DFT results

Task: estimate the PBEsol ΔSCF on HSE06 geometries result for a Zn atom (bonded to 2 O at 1.96 to 2.09 Å and 1 Ga at 2.38 Å; 1.7 Å from the defect's centre; 0.1 Å into the amorphous Al2O3 from the interface) at an O vacancy (charge 0; 1.0 Å into the amorphous InGaZn4O7 from the interface) in a stack of bilayer of a-Al2O3 on top of a-InGaZn4O7 (remark: atoms' shifts narrowly missed their lab check; one small model of the interface; includes a wider rearrangement of the stack; atoms move off their sites).
Answer: defect-induced shift in the Zn 2p binding energy of the same atom 0.27 eV, initial-state Zn 2p binding energy shift relative to the same atom in the defect-free structure 0.83 eV and screening part of the defect-induced Zn 2p core-level shift (same atom, with vs. without the defect) -0.56 eV

Task: estimate the LAK ΔSCF on r2SCAN geometries result for a Zn atom (neighbours O at 1.93, 1.94 and 2.18 Å; H at 1.61 Å; nearest metal Ga at 2.93 Å; 1.61 Å from the defect) at two interstitial H from a split H2 (charge 0; as one H on metal and a hydroxyl; the metals nearest to either H are Zn at 1.6 Å, Zn at 2.5 Å, In at 2.6 Å, In at 2.6 Å and In at 2.8 Å) in amorphous In-Ga-Zn oxide (In:Ga:Zn = 1:1:2) (remark: not checked against measurements; a learned potential made the glass).
Answer: Zn 2p binding energy relative to the average for zinc in the defect-free film -0.22 eV